Simulation summary

interstitial Ir in amorphous MgAl2O4, charge state q = 0, arithmetic mean over cells by r2SCAN meta-GGA (remark: not checked against measurements; a learned potential made the glass; a lower path may be missing) → barrier to migrate 10 Å from its lowest site 2.55 eV